- AlMe2Cl adsorbed on fluorinated rutile SnO2(110), with 4.7 terminal F and 4.7 bridging F per nm², coverage 0.78 per nm², reacted: its Al on 2 F, rearranged, and in the adsorbate 1 Al-C bond opened and 1 C-C bond formed: rev-vdW-DF2//r²SCAN+rVV10 (remark: not checked against measurements; electrons probably enter the slab's conduction band, so it's sensitive to the cell and method; depends on the slab's thickness) reactive adsorption energy (against half a free [AlMe2Cl]2 molecule) -3.20 eV